Calculated properties

| Formula | Space group | Case | Method | Remark | ¹⁷⁷Hf principal hyperfine coupling constant (smallest in magnitude) [MHz] | Principal component of A(¹⁷⁷Hf) with the second-largest magnitude [MHz] | Largest-magnitude principal value of the ¹⁷⁷Hf hyperfine tensor [MHz] |
|---|---|---|---|---|---|---|---|
| polar orthorhombic hafnium dioxide | Pca2_1, No. 29 | Si replacing Hf neighboring Si replacing Hf, charge +1, spin 1/2, about C1 symmetry, nucleus: Hf with 7 O at 2.03 to 2.29 Å, 3.71 Å from the atom with the most spin | hybrid DFT (HSE06) | a lower, rearranged state exists; the electron may be partly the host's own; the isotropic part lacks core polarization | -4.10 | -4.18 | -4.48 |